Simulation summary

HSE03 gives a neutral Ir monovacancy (VIr) (site 2 of 2) in orthorhombic CrIr₃ (space group No. 59) (32-atom cell) a density of states within about 0.4 eV of the Fermi level of 0.707 states/eV per atom. r²SCAN predicts that hexagonal Gd₆FeBi₂ (space group No. 189) has a density of states within about 0.4 eV of the Fermi level of 0.669 states/eV per atom, a spin polarisation near the Fermi level of 8.19 % and a largest spin moment on one atom of 7.540 μB.